- cubic ZrC: r2SCAN+rVV10 electronic density of states near the Fermi level (within about 0.4 eV) 0.136 states/eV per atom
- trigonal PtSeTe (P3m1), neutral tellurium-site vacancy, 27-atom cell, from the pure elements: vdW-DF-cx (remark: doubtful: it includes the strain energy of another functional's geometry) E_f 2.23 eV
- corundum-type Ti2O3 (R-3c), (0001) surface, 9.3 Å film: PBE+U electronic density of states near the Fermi level (within about 0.2 eV) 0.956 states/eV per atom
- rhombohedral In₂Al₃P₃As₂ (R3m): DFT (PBEsol) heat of formation -0.37 eV atom⁻¹
- triclinic HfZr₃O₈ (P1): r2SCAN+D3(BJ)-ATM atomic volume 11.3 Å3/atom
- (100) orthorhombic InGaAlAs₃ surface (Imm2), 4.2 Å film: hybrid DFT (HSE06) ionization potential (IP) 5.61 eV
- (11-20) rhombohedral AuAg₃ surface (R-3m), 5.9 Å film: PET-OMat-S (machine-learned potential) surface energy per unit area 0.85 J/m^2
- NbS2, neutral S vacancy in a sheet, 36-atom cell: DFT (PBE) height difference Δz between the highest and lowest atoms 3.187 Å, average outward breathing displacement of the defect's nearest neighbours 0.252 Å, maximum displacement of a host atom from its unrelaxed position 0.617 Å